Simulation summary

According to r2SCAN with HSE06's shift, a-InSe (atomic ratio In:Se = 9:91) has a calculated optical band gap (Tauc) of 1.446 eV and a n(1550 nm) of 2.680.

At the r²SCAN level, SrLaAu4 in Immm, No. 71 shows an EFG Vzz (Au) of 28.3 ×10²¹ V/m², a (Vxx − Vyy)/Vzz at the Au site of 0.18, a magnitude of the Au quadrupole coupling constant of 375 MHz and a highest ν_NQR(Au) of 188 MHz.

According to r²SCAN, Ag2MnInS4 in I-4 has a square root of the per-axis mean-square displacement (MSD) of Ag at 0 K of 0.054 Å, a square root of the per-axis mean-square displacement (MSD) of Mn at 0 K of 0.051 Å, a square root of the per-axis mean-square displacement (MSD) of In at 0 K of 0.045 Å and a square root of the per-axis mean-square displacement (MSD) of S at 0 K of 0.056 Å.

According to r2SCAN+SOC, Y6Ge3S14 in P3, No. 143 (remark: The undoped crystal's own electrons and holes change the coefficient by 10 μV/K or more up to 10¹⁸ per cm³ at 900 K, and the second set's often at heavier doping and lower temperature too. Those values hang on the gap, and on giving electrons and holes the same relaxation time. r2SCAN usually makes a gap too narrow. HSE06 gives these bands a gap of 1.98 eV; The holes are so heavy that they may hop rather than move in bands, which the calculation assumes) has an undoped electrical conductivity over relaxation time along the c axis at 900 K of 0.0024 ×10¹⁸ per Ω m s.

At the r2SCAN+SOC level, Co4MnS8 in C2/m, No. 12 shows a m_orb(Mn) for M ∥ b of 0.009 μB and a manganese orbital moment m_orb for the [0.28 0 1] spin direction of 0.009 μB.

According to HSE, an As-site vacancy in SrZn2As2 in P-3m1, No. 164 (remark: further charges may be stable) has a trap level Et − Ev (2-/1+) of 0.95 eV and a trap depth Ec − Et (2-/1+) of 0.19 eV.

According to r2SCAN+SOC, ordered W0.5Mo0.5Se1.5S0.5 in P3m1, No. 156 has a VB spin splitting of 480 meV.

At the r²SCAN level, CuMnIrO6 in P-1, No. 2 shows a Weiss constant θ of -198 K.